Calculated properties

crystal; symmetry; case; functional; result
V2Ti3N5; No. 166; +3% uniaxial strain along [0001], other dimensions held; DFT (r2SCAN); "⟨dNN⟩ 2.109 Å; minimum first-shell coordination distance d_min of N 2.102 Å; longest center-to-vertex distance in the N coordination polyhedron 2.136 Å"
HfSiC2; No. 156; -; DFT (r2SCAN); ΔEf -0.22 eV per atom